First-principles data

bilayer of α-In2Se3-type In2Te3 (fourfold side down) sliding from AbBcA BcCaB to AbBcA CaAbC stacking, stacking sequence read from the bottom up, capital letters denote anions
functional: r2SCAN+rVV10
remark: not checked against measurements; rough, as the gap is nearly or fully closed; a layer's own planes slip at some shifts, so it may keep its form only by symmetry; a change to the β form may be easier than sliding
sliding barrier (out of AbBcA BcCaB stacking): 29.00 meV per unit cell
sliding barrier per area (out of AbBcA BcCaB stacking): 1.791 meV/Å²
sliding barrier (out of AbBcA CaAbC stacking): 21.18 meV per unit cell